{"formula": "iridium copper sulfide IrCuS4", "sg": "P2/m", "xc": "PBEsol", "average volume per atom [A^3/atom]": 17.0}
{"formula": "CaPb2Hf3O9", "sg": "Cmmm", "case": "at 1.5 GPa", "xc": "PET-OMat-S (machine-learned potential)", "average volume per atom [A^3/atom]": 14.0}
{"formula": "intermetallic Ru3Ir2Ni2", "sg": "R-3m", "case": "(10-10) plane strained biaxially by -1%", "xc": "r2SCAN", "average volume per atom [A^3/atom]": 12.9}
{"formula": "intermetallic MnFePtNi5", "sg": "Amm2", "case": "uniaxially strained by +3% along [100], zero transverse strain", "xc": "PET-OMat-S (machine-learned potential)", "strain energy [meV atom⁻¹]": 8.182, "applied uniaxial stress (σ > 0 for tension) [GPa]": 7.177}
{"formula": "chromium manganese iodide CrMn2I6", "sg": "C2/m", "case": "(001) plane strained biaxially by -0.5%", "xc": "rev-vdW-DF2", "net magnetization [μB/atom]": 1.55}
{"formula": "titanium vanadium boride TiVB2", "sg": "P21/c", "xc": "OFR2", "computed E_g [eV]": 0.00}
{"formula": "potassium nickel oxide K3NiO2", "sg": "P42/mnm", "case": "(110) plane strained biaxially by -3%", "xc": "r2SCAN", "remark": "doubtful: the average over energy may be far from the value at the Fermi level itself, and can even change the other way", "DOS near E_F (about ±0.4 eV) [states/eV per atom]": 0.467}
{"formula": "intermetallic CrFe5Cu2", "sg": "I4/mmm", "xc": "MACE-MPA-0 (machine-learned potential)", "formation energy from the elements [eV per atom]": 0.14}
{"formula": "intermetallic W2MnPtNi2", "sg": "P4mm", "case": "(100) plane strained biaxially by +0.8%", "xc": "HSE06", "computed E_g [eV]": 0.00}
{"formula": "Nb8Co4SnSb3", "sg": "Cm", "case": "-3.6% biaxial strain in the (100) plane", "xc": "MACE-MPA-0 (machine-learned potential)", "strain energy [meV atom⁻¹]": 31.39, "avg. in-plane stress (+ = tension) [GPa]": -7.606}
{"formula": "Al10AsN8P", "sg": "C222", "xc": "r2SCAN", "average volume per atom [A^3/atom]": 12.1}
{"formula": "intermetallic CoCuAl3", "sg": "I4mm", "xc": "PET-OMat-S (machine-learned potential)", "remark": "doubtful: it relaxed to a cell whose proportions differ from the given one's by over 8%", "Voigt–Reuss–Hill shear modulus [GPa]": 39.07, "aggregate Young's modulus Y (VRH) [GPa]": 106.2, "Voigt-Reuss-Hill Poisson ratio ν_VRH": 0.359, "isotropic aggregate V_P [km s⁻¹]": 5.880, "polycrystalline shear wave velocity [km s⁻¹]": 2.760, "elastic-constant Debye temperature T_D [K]": 391.7}
{"formula": "intermetallic TaMoCo4Al2", "sg": "P4/mmm", "case": "biaxially strained by +1.5% in the (001) plane, cell otherwise fixed", "xc": "r2SCAN", "DOS near E_F (about ±0.2 eV) [states/eV per atom]": 0.307, "spin polarization P close to the Fermi level [%]": 94.62, "largest on-site spin moment [μB]": 1.266}
{"formula": "intermetallic TiCoCuNi", "sg": "F-43m", "xc": "r2SCAN", "remark": "doubtful: a missing or small moment may come from starting with too little spin, or none", "formation energy from the elements [eV per atom]": -0.03}
{"formula": "lanthanum chromate(V)", "sg": "I41/a", "xc": "PET-OMat-S (machine-learned potential)", "Voigt–Reuss–Hill shear modulus [GPa]": 39.34, "aggregate Young's modulus Y (VRH) [GPa]": 106.3, "C11 [GPa]": 180.5, "C12 [GPa]": 107.9, "C13 [GPa]": 84.64, "C33 [GPa]": 160.2}
{"formula": "intermetallic Zn2PtSn", "sg": "Cmc21", "xc": "MACE-MPA-0 (machine-learned potential)", "bulk modulus B [GPa]": 81}
{"formula": "MoAl2SbO8", "sg": "Cmmm", "xc": "HSE06", "remark": "not the ground state", "computed E_g [eV]": 2.48}
{"formula": "gallium aluminum phosphide GaAl3P4", "sg": "Pmm2", "case": "biaxially strained by +1.5% in the (100) plane, cell otherwise fixed", "xc": "GW (G0W0 from r2SCAN)", "computed direct gap E_g,dir [eV]": 2.463}
{"formula": "cadmium zinc sulfide Cd4ZnS5", "sg": "I-4m2", "xc": "r2SCAN", "photon energy at which the absorption coefficient reaches 10 μm⁻¹ [eV]": 3.185, "spectral reflectance at 589 nm [%]": 19.55, "refractive index at a wavelength of 589 nm": 2.551, "refractive index at a wavelength of 193 nm": 2.377, "extinction coefficient at 193 nm": 1.745}
{"formula": "cesium rubidium silver phosphide CsRbAgP", "sg": "P21/m", "xc": "TASK", "hole conductivity effective mass (directional harmonic mean) [m_e]": 1.975}
{"formula": "intermetallic MnIn2Al6", "sg": "P-62c", "xc": "HSE06", "computed E_g [eV]": 0.00}
{"formula": "intermetallic Ir2CoPt", "sg": "P4mm", "case": "collinear uudd ordering", "xc": "rVV10", "DOS near E_F (about ±0.4 eV) [states/eV per atom]": 1.352, "largest on-site spin moment [μB]": 1.448}
{"formula": "CCl3F3Ge", "sg": "C2/m", "case": "+3% uniaxial strain along [100], other dimensions held", "xc": "LDA", "computed direct gap E_g,dir [eV]": 4.639}
{"formula": "hafnium vanadium nitride HfV2N", "sg": "P4/nmm", "xc": "PBEsol", "DOS near E_F (about ±0.2 eV) [states/eV per atom]": 0.797}
{"formula": "Co4PtFe4", "sg": "I4/mmm", "xc": "PBEsol", "net magnetization [μB/atom]": 1.88}
{"formula": "InAlN2", "sg": "P-3m1", "measured": "Al0.5In0.5N (alloy, wurtzite, P63mc): optical gap = 2.56 eV (film, sputtered on sapphire, degenerate n-type 10^20-10^21 cm-3, Burstein-Moss shifted)", "xc": "HISS", "computed direct gap E_g,dir [eV]": 3.294, "hole conductivity effective mass (directional harmonic mean) [m_e]": 0.910}
{"formula": "intermetallic Co4Pd3Ni3", "sg": "P3m1", "case": "uniaxially strained by -2% along [11-20]", "xc": "HSE06", "computed E_g [eV]": 0.00}
{"formula": "tantalum hafnium nitride TaHf7N4", "sg": "P3m1", "case": "(0001) plane strained biaxially by +1.6%", "xc": "PET-OMat-S (machine-learned potential)", "strain energy [meV atom⁻¹]": 8.512, "avg. in-plane stress (+ = tension) [GPa]": 5.431}
{"formula": "intermetallic MnFe3CoNi3", "sg": "Imm2", "case": "in the unit cell of MnFe3PtNi3", "xc": "optPBE-vdW", "net magnetization [μB/atom]": 1.69}
{"formula": "NbW2Mo8", "sg": "C2/m", "case": "-1.6% biaxial strain in the (010) plane", "xc": "SevenNet-0 (machine-learned potential)", "average volume per atom [A^3/atom]": 16.1}
{"formula": "IrRuO3", "sg": "Pm-3m", "xc": "WC", "remark": "doubtful", "net magnetization [μB/atom]": 0.00}
{"formula": "tin phosphide Sn3P4", "sg": "P-43m", "xc": "B3LYP", "computed E_g [eV]": 1.61}